Calculated properties

At the DFT (PBEsol) level, perovskite CaTiO3:La,Li (1 La_Ca + 1 Li_Ca per 8 f.u.) (cell relaxed to zero stress, most favorable configuration found, in space group Pm, pseudocubic coordinate system with a ≤ b ≤ c) (remark: not checked against measurements; the perovskite cell's tilts and polarity may come from its cation order; includes local shifts around the defects) shows a mean polar off-centring of titanium along the a axis of 0.000 Å, a mean polar off-centring of titanium along the b axis of 0.043 Å and a mean polar off-centring of titanium along the c axis of 0.104 Å.